First-principles data

We ran transition-state theory on PBEsol on Cu/Cu(111), single adatom at an A-type step with alternating Cu and Ti edge atoms (remark: the same calculation in r2SCAN+rVV10 missed its lab check on barriers; the added element's arrangement is assumed; the prefactor is assumed, and may be tenfold off) and found that its frequency per pathway of exchange descent at the step edge at 25 °C is 6.6e+09 s⁻¹, its frequency per pathway of exchange descent at the step edge at 100 °C is 2.1e+10 s⁻¹ and its frequency per pathway of exchange descent at the step edge at 250 °C is 7.8e+10 s⁻¹.